First-principles data

According to HSE12s, a (110) slab of Ta3Ag2 (about 7 Å thick, with Au for the outermost Ag) has a work function of 4.76 eV.

According to r2SCAN+SOC, the (100) surface plane of V8Mo (#139) (13.4 Å film) has a work function of 3.74 eV.

At the PBEsol level, the (100) surface of K2CuNbSe4 (Fddd) (7.1 Å film) (remark: doubtful: a missing or small moment may come from starting with too little spin, or none) shows a work function of 3.88 eV.

At the vdW-DF level, the (001) surface of Sc5TiIn6 (Immm) (13.3 Å film) shows a work function of 3.40 eV.

At the PBEsol level, the (100) surface plane of Na3CrO4 (#121) (10.0 Å film) shows a work function of 2.89 eV.

According to PBEsol, the (010) surface plane of Cs2ZnSi (#63) (11.6 Å film) has a work function of 2.04 eV.

According to BEEF-vdW, the (110) surface plane of NiZnAl4 (#141) (6.1 Å film) has a work function of 4.68 eV.

According to optB88-vdW, a (010) slab of Zr2ZnAl (about 8 Å thick (on the ordered crystal's own axes), with Sn for the outermost Al) has a work function of 3.10 eV.